Calculated properties

the lutetium zirconium germanide LuZrGe [#139] was studied in r2SCAN, where its computed E_gap equals 0.00 eV.

When Ti2InN (P63/mmc) is measured, the density is 6.54 g/cm³ (theoretical density from lattice parameters). Ti2InN [P63/mmc] was studied in r2SCAN+rVV10, where its crystal density equals 6.58 g/cm3, its energy relative to competing phases equals -54 meV per atom, its cohesive energy equals 5.58 eV atom⁻¹ and its total density of states (TDOS) at E_F equals 0.53 per eV per atom.

Within HSE06, TeSeO4 [#46] is found to have a computed minimum vertical gap between the valence and conduction bands of 4.31 eV.

the lithium titanium nitride LiTi2N3 [#63] was studied in r2SCAN, where its volume per atom equals 11.1 Å³ per atom.

Within r2SCAN, ZrV2H3 [P4/nmm] is found to have a heat of formation of -0.36 eV atom⁻¹.

Within HSE06, the strontium calcium scandium oxide SrCa2Sc6O12 [#147] is found to have a computed minimum vertical gap between the valence and conduction bands of 4.53 eV, a crystal density of 4.12 g/cm3 and an energy relative to competing phases of 29 meV per atom.

Within r2SCAN+rVV10, the praseodymium platinum silicide Pr2PtSi3 [#191] is found to have a crystal density of 7.34 g/cm3, an energy relative to competing phases of -74 meV per atom and a total density of states (TDOS) at E_F of 0.43 per eV per atom.

α-ZrNCl [#59] was studied in r2SCAN, where its net spin moment equals 0.00 Bohr magnetons per atom.

Within r2SCAN+rVV10, BaAu2Bi2 intermetallic [#129] is found to have an α_sol (flat surface) of 45 %.

Within r2SCAN+rVV10, Nb2B3Cl [#63] is found to have a crystal density of 5.68 g/cm3, an energy relative to competing phases of 56 meV per atom, a cohesive energy of 6.56 eV atom⁻¹ and a total density of states (TDOS) at E_F of 0.29 per eV per atom.

Within r2SCAN, the magnesium zirconium nitride MgZrN2 [#141] is found to have a crystal density of 5.21 g/cm3, an energy relative to competing phases of -112 meV per atom and a cohesive energy of 5.85 eV atom⁻¹.

AgI [F-43m] was studied in r2SCAN, averaged at 300 K, where its average effective mass of holes equals 0.86 m_0.